| formula | space group | system | functional | remark | Al 2p core-level shift relative to the perfect crystal [eV] |
|---|---|---|---|---|---|
| alpha-Al2O3 | R-3c | C on O's site next to a vacancy of O, charge 0, atom: Al with 4 O at 1.80 to 2.15 Å and 1 C at 1.87 Å, 1.9 Å from the defect | HSE06 ΔSCF on r²SCAN geometries | such values missed their lab check, which had only other elements | -1.35 |